Calculated properties

Formula & Symmetry & Case & Functional & Remark & Result & measured \\
\hline
YPdGa$_{2}$ & Cmcm, orthorhombic & - & r2SCAN meta-GGA & - & magnetic moment 0.00 Bohr magnetons per atom & - \\
PdS$_{2}$ & C2/c, monoclinic & temperature: 600, bands: hse06, doping: 19 & Boltzmann transport at a constant relaxation time (r2SCAN's bands fitted to HSE06's, with spin-orbit coupling) & - & Seebeck coefficient at 600 K and an electron concentration of 10¹⁹ cm⁻³ in the constant relaxation time approximation -377 μV K⁻¹; conductivity mass of electrons (n = 10¹⁹ cm⁻³, T = 600 K) 0.35 m_0; N$_{v}$*K* (n-type, 10¹⁹ cm⁻³, 600 K) 4.5; maximum n-type power factor at 600 K (τ = 10 fs) 62.7 μW/(cm K²); doping-optimised n-type power factor along the most favourable axis at 600 K for a 10 fs scattering time 81.5 μW/(cm K²); best-to-worst-axis S²σ ratio at 600 K, at the electron concentration that maximises the best-axis S²σ 2.1 & - \\
CaHf3S6 & I41/amd & (001) surface & r2SCAN+rVV10 & - & γ$_{surf}$ 0.74 J/m2 & - \\
Pt$_{2}$IrTeSe$_{5}$ & Pnma, orthorhombic & - & HSE06 hybrid DFT & - & theoretical min. direct gap 1.20 eV & - \\
Li2BaSn2Te4 & R-3m & - & r2SCAN+rVV10 & - & frequency of the softest optical mode at the Brillouin-zone center 30 cm^-1; highest optical phonon frequency for q → 0 including the nonanalytic term 329 cm^-1; average frequency ω$_{avg}$ of the polar lattice vibrations 52 cm^-1 & - \\
ReAlSi & I4mm, tetragonal & - & r2SCAN meta-GGA & - & r2SCAN-calculated ε$_{inf}$ 16.58 & - \\
Y$_{2}$ZrN$_{2}$F$_{2}$ & R-3m, rhombohedral & - & r2SCAN+D4 & - & ρ 5.93 g/cm3; Fermi-level density of states 0.182 per eV per atom & - \\
ScTi$_{13}$N$_{16}$ & P4/mmm, tetragonal & - & r2SCAN meta-GGA & - & magnetic moment 0.00 Bohr magnetons per atom & - \\
Zn3TeS2 & Cc & - & perturbation theory (r2SCAN) & - & electronic contribution to the dielectric constant as entered in AMSET 6.3 & - \\
BeIn$_{2}$Te$_{4}$ & I-4, tetragonal & - & HSE06 hybrid DFT & - & theoretical min. direct gap 1.76 eV & - \\
BiInO$_{3}$(100) surface & Pnma, orthorhombic & - & r2SCAN meta-GGA & - & γ$_{surf}$ 0.85 J/m2 & - \\
Mn2NSe & Cmcm & - & r2SCAN meta-GGA & the magnetic order is undecided & magnetic moment 0.00 Bohr magnetons per atom & - \\
InGa$_{2}$S$_{3}$(110) surface & Pnnm, orthorhombic & - & r2SCAN+rVV10 & - & VBM depth below vacuum 5.03 eV & - \\
Bi$_{2}$O$_{3}$ & C2/m, monoclinic & - & r2SCANh, of the electrons alone, at long wavelengths & - & birefringence δ 0.130; RI 2.537 & Bi2O3 (cubic): refractive index 2.42 (at 589 nm) \\
Ti2InO & P63/mmc & - & r2SCAN+rVV10 & - & magnetic moment 0.00 Bohr magnetons per atom & - \\
Na$_{3}$BO$_{3}$ & P2$_{1}$/c, monoclinic & temperature: 300 & Boltzmann equation in PET-MAD, on a structure that the potential relaxed and DFT didn't & - & direction-averaged lattice thermal conductivity at 300 K from the phonon BTE with a machine-learning interatomic potential 1.81 W m⁻¹ K⁻¹; largest principal value of the lattice thermal conductivity tensor at 300 K (machine learning interatomic potential, phonon BTE) 2.08 W m⁻¹ K⁻¹; LTC in the most thermally resistive direction at 300 K from the phonon Boltzmann equation with MLIP force constants 1.67 W m⁻¹ K⁻¹; max/min LTC anisotropy at 300 K (MLIP-BTE) 1.24; directionally averaged lattice thermal conductivity κ$_{L}$ of the isotopically pure crystal at 300 K from the phonon BTE with an ML potential 1.82 W m⁻¹ K⁻¹; phonon ⟨Γ/ω⟩ at 300 K (MLIP, BTE) 4.00 % & - \\
Mn$_{3}$Bi & Cmcm, orthorhombic & double counting: fixed, bands: r2scan, kelvin: 600 & r2SCAN+DMFT at 600 K with a fixed double counting, paramagnetic, with an assumed rate for phonons & - & dc resistivity ρ at T = 600 K (DMFT) 200 μΩ-cm; paramagnetic-state thermoelectric power at 600 K from dynamical mean-field theory 0.0 μV K⁻¹ & - \\
Cs$_{2}$LiBiO$_{3}$(010) surface & Pnma, orthorhombic & - & r2SCAN meta-GGA & - & γ$_{surf}$ 0.23 J/m2 & - \\
Be$_{2}$Ga$_{2}$O$_{5}$(101) surface & Ima2, orthorhombic & - & DFT (PBEsol) & may be polar & γ$_{surf}$ 1.20 J/m2 & - \\
Mg$_{2}$TiH$_{6}$ & P-3m1, trigonal & - & r2SCAN, for the best-conducting or the mean polarisation & above a zero of ε1 at 1.13 eV that is too damped to count & first plasmon energy E$_{p}$ (best-conducting or mean polarisation) 17.32 eV & - \\
ordered Hf$_{0.5}$Zr$_{0.5}$O$_{2}$ & I-4m2, tetragonal & - & r2SCAN meta-GGA & - & ρ 6.51 g/cm3; decomposition energy ΔE$_{d}$ (compound minus competing phases) 41 meV/atom; cohesive energy of the solid 7.63 eV atom⁻¹ & - \\
MgGa2HfN4 & R-3m & - & r2SCAN meta-GGA & - & volume per atom 11.5 Å³ per atom & - \\
Cs$_{2}$AuPO$_{4}$ & C2/m, monoclinic & - & r2SCAN meta-GGA & - & ρ 4.95 g/cm3; cohesive energy of the solid 4.40 eV atom⁻¹ & - \\
Cs$_{2}$NaP$_{3}$O$_{9}$(10-11) surface & R3, rhombohedral & - & r2SCAN meta-GGA & - & γ$_{surf}$ 0.22 J/m2 & - \\